CaCdZn₂Se₄ (I4̄, tetragonal) by r2SCAN+rVV10 → B0 54 GPa